With DD-PBE0 on HSE06 geometries, we obtain for Y on Al's site next to Zn on Al's site in wurtzite AlN in P63mc (charge +1, spin 1, about C1 symmetry, nucleus: Al with 4 N at 1.85 to 1.88 Å, 1.87 Å from the atom with the most spin) a quadrupole coupling eQVzz/h of ²⁷Al of -5.13 MHz and a net spin on the atom (in its Voronoi cell) of -0.004 electrons.
Calculations on Hf on Al's site next to Si on Al's site in theta-Al2O3 in C2/m (charge -1, spin 1/2, on the Al site with 4 O at a mean 1.77 Å and the Al site with 6 O at a mean 1.93 Å, about Cs symmetry, nucleus: Al with 6 O at 1.82 to 2.03 Å, 4.59 Å from the atom with the most spin) with r2SCAN on HSE06 geometries yield a quadrupole coupling eQVzz/h of ²⁷Al of -5.55 MHz and a net spin on the atom (in its Voronoi cell) of 0.009 electrons.